Computed values

MACE-MPA-0 (machine-learned potential) predicts that orthorhombic HfTa2NbC4 (Cmmm) has an energy of formation of -0.7 eV/atom.

r²SCAN gives the (001) surface of rock-salt CsCl (Fm-3m) (10.6 Å film) an ionization energy of 6.1 eV. As measured, CsCl (Pm-3m) has an ionisation energy of 7.71 eV (photoelectric threshold).

HSE06 predicts that orthorhombic GeSiO4(110) (C2221) (10.2 Å film) (remark: doubtful: a label or description may not fit the structure that was computed) has a calculated band gap of 5.6 eV.

PBEsol predicts that tiemannite (HgSe) has a lattice constant a of 6.147 Å, a density of 7.996 g/cm³, a mean distance to the nearest neighbour of 2.662 Å and a mean distance from Se to its 4 nearest neighbours of 2.662 Å. In experiments on HgSe (F-43m), a = 6.084 Å (cubic) and the density is 8.266 g/cm³ (tiemannite).